When one platinum atom incorporated on the aluminum sublattice of IrAl at 4.4 Å below the Al/Ir-terminated (110) face is calculated with rev-vdW-DF2, the height of Pt relative to the top atomic plane of the clean surface is -4.37 angstrom, the Pt displacement from the ideal lattice site is 0.02 angstrom, the shortest Pt–Ir distance is 2.64 angstrom, the shortest Pt–Al distance is 2.96 angstrom, the net Bader charge of Pt is -0.41 e and the maximum host-atom displacement is 0.12 angstrom.